DFT results

| Crystal | Symmetry | Case | Theory | Remark | ΔHf [eV atom⁻¹] |
|---|---|---|---|---|---|
| ordered Mg0.5Zn0.5O | R3m | - | PBE+D3(BJ) | - | -2.04 |
| Ga4AlP2Sb3 | R3m | - | DFT-PBE | - | -0.20 |
| HgPbSb2Te5 | P3m1 | - | rev-vdW-DF2 | - | -0.15 |
| In3SbBi2 | Pmm2 | - | DFT-PBE | doubtful: it includes the strain energy of another functional's geometry | 0.01 |
| Cd3Se2Te | P3m1 | P3m1 order with 33% unlike pairs | r²SCAN+D4 | doubtful: it includes the strain energy of another functional's geometry | -0.65 |
| In2NiAg2Cu7 | Pmm2 | - | DFT (LDA) | - | 0.07 |
| Ti3MoAl8 | Imm2 | - | PET-OMat-S (machine-learned potential) | - | -0.37 |
| Ag3Ga4 | I4/mmm | - | DFT-PBEsol | - | -0.01 |
| SbNbBi2Cl2 | P3m1 | - | SevenNet-l3i5 (machine-learned potential) | doubtful: it includes the strain energy of another functional's geometry | -0.27 |
| W3GeSi5 | Cm | - | SevenNet-l3i5 (machine-learned potential) | - | -0.28 |
| BiSbSe3 | Cm | - | DFT (LDA) | doubtful: it includes the strain energy of another functional's geometry | -0.25 |
| HfGe3O8 | Pmmm | - | SevenNet-0 (machine-learned potential) | - | -2.08 |
| In2Ga2N3As | Cm | - | DFT-PBEsol | doubtful: it includes the strain energy of another functional's geometry | -0.03 |
| AuIn8Sb | C222 | - | DFT-PBE | - | -0.05 |
| Rb2PbSeSO6 | R-3m | - | SevenNet-0 (machine-learned potential) | - | -1.45 |
| WSe3 | P-421m | - | DFT-PBE | doubtful: it includes the strain energy of another functional's geometry | 0.21 |
| Ca2HfPtO6 | C2/m | - | DFT-PBEsol | - | -2.57 |
| Mg5Ge3H | I4/mcm | - | PBE+D3(BJ) | - | -0.18 |
| ZnGa2S4 | Ama2 | - | DFT-PBEsol | doubtful: it includes the strain energy of another functional's geometry | -0.72 |
| Ag2InSn | Cmmm | - | PW91 | - | 0.04 |
| W2MoSnS8 | P-6m2 | - | DFT (LDA) | doubtful: it includes the strain energy of another functional's geometry | -0.76 |
| ZrTiGe2 | Pmma | - | DFT-PBE | - | -0.52 |
| BTaC2 | P3m1 | - | PW91 | doubtful: it includes the strain energy of another functional's geometry | 0.54 |
| ordered Ta0.2Nb0.8P | P-6m2 | - | DFT-PBE | - | -1.02 |